Calculated properties

orthorhombic silver chromium hafnium selenide AgCrHfSe4 [Imma] by r2SCAN and PBEsol+U -> optical dielectric constant 13.8, ionic dielectric constant ε_ion 14.6, refractive index 3.72, Δn 0.194, sub-bandgap reflectance 0.332, electronic dipole polarizability 31.9 Å³ per formula unit
monoclinic bismuth scandium oxide BiScO4 [P2/c] by r2SCAN (remark: without LO-TO splitting) -> ω_max(Γ) 674 cm-1
monoclinic silver tungsten oxide AgWO4 [P2/c] by r2SCAN (remark: has imaginary modes; may be too low, without LO-TO splitting) -> maximum phonon wavenumber 860 cm-1
monoclinic lithium chromium chloride Li2CrCl4 [C2/c] by r2SCAN+U -> energy above the convex hull 0.0 meV per atom, calculated density 2.40 g/cm³